First-principles data

NiAs-type AuSn, +1% (11-20) biaxial strain
functional: GGA-PBEsol
resistivity at 300 K: 11 μΩ cm
lab value: unstrained AuSn (P63/mmc): resistivity 8 μΩ cm (298 K)

ordered AlAs<sub>0.5</sub>Sb<sub>0.5</sub> (space group P-4m2), 4 GPa
functional: PET-OMat-S (machine-learned potential)
volume: 25 Å³ per atom

GaAl2P3 (space group I-4m2), +0.8% uniaxial strain along [001]
functional: r2SCAN+D3(BJ)
volume: 20 Å³ per atom

ordered Hg<sub>0.5</sub>Zn<sub>0.5</sub>Se (space group P3m1)
functional: HSE03
computed smallest direct gap: 0.640 eV